[rSCAN] half-Heusler NiZnSb: electronic DOS in a window of about ±0.2 eV centered on the Fermi energy = 0.352 states/eV per atom, mean magnitude of the group velocity on the Fermi surface = 9.061 10⁵ m/s
[GGA-PBE] Co1 Fe3 Mn2 (space group P3m1, #156): electronic DOS in a window of about ±0.2 eV centered on the Fermi energy = 1.319 states/eV per atom
[TPSS] ordered Ta0.5Nb0.5P (space group P4/mmm, #123) (remark: doubtful): electronic DOS in a window of about ±0.2 eV centered on the Fermi energy = 0.692 states/eV per atom, mean magnitude of the group velocity on the Fermi surface = 6.160 10⁵ m/s
[r²SCAN] Ba2 Nb1 O6 Zr1 (space group P4/mmm, #123), initialized in the P4mm phase: electronic DOS in a window of about ±0.2 eV centered on the Fermi energy = 0.234 states/eV per atom, total-energy difference E − E_P4/mmm = 0.00 meV/atom